Within r²SCAN, Ba2Au (R-3m) is found to have a basal-plane ρe-ph at 300 K of 55.18 μΩ·cm, a phonon resistivity ρph parallel to c at T = 300 K of 41.94 μΩ·cm, an e-ph coupling constant of 0.376 and an electron mean free path (EMFP) at 300 K of 5.337 nm.